Computed values

rinneite (K3NaFeCl6); sX-LDA; largest on-site spin moment: 3.807 Bohr magnetons
monoclinic zinc zirconium fluoride Zn2ZrF8 in C2/m; GGA-PBEsol; volume per atom: 13 Å^3/atom
tetragonal Ti2Co2Pd intermetallic in P4/mbm; PET-OMat-S (machine-learned potential) (remark: without LO-TO splitting); highest-frequency Γ mode without LO–TO splitting: 276 cm^-1
orthorhombic calcium copper oxide CaCuO2 in Cmcm, phosphorus-for-oxygen substitution (3-fold site), sublattice concentration 1/16; r2SCAN+D3(BJ); density of states within about 0.4 eV of the Fermi energy: 0.234 states/eV per atom
monoclinic magnesium cadmium zinc oxide Mg6CdZnO8 in C2/m, nitrogen-for-oxygen substitution (site 3 of 4), doped with 12.5% nitrogen; AM05+U (remark: doubtful: the moment doesn't fit the electron count, so bands are partly filled on this k-mesh); total spin magnetic moment of the cell: 0.750 Bohr magnetons; largest on-site spin moment: 0.369 Bohr magnetons
rhombohedral calcium iridium silicide Ca2IrSi in R3m, neutral iridium vacancy, periodic cell with 28 atoms; LDA; density of states within about 0.4 eV of the Fermi energy: 0.759 states/eV per atom
Ti3Au2In in P4/mmm, neutral In interstitial, 24-atom cell; r²SCAN; density of states within about 0.4 eV of the Fermi energy: 0.648 states/eV per atom; spin polarization near EF: 11.40 %; largest on-site spin moment: 0.846 Bohr magnetons
Pd2Ni6N in Fm-3m, (111) surface, 16.9 Å film; LDA; density of states within about 0.2 eV of the Fermi energy: 1.362 states/eV per atom
orthorhombic Zn7S3Te4 in Imm2; GGA-PBEsol; orientationally averaged effective hole mass (harmonic average): 0.315 m_0
α-CaF2, nickel-for-calcium substitution, sublattice concentration 1/8; r²SCAN; cell length a: 5.381 angstrom; relative change in volume per atom: -3.158 %
hexagonal Ti4SbN2S(11-20) slab in P-6m2, thickness t = 7.9 Å; HSE (remark: doubtful: it includes the strain energy of another functional's geometry); E_surf: 1.6 J/m^2
tetragonal Pb5SSe3Te in I4mm; GGA-PBEsol; formation energy per atom: -0.5 eV/atom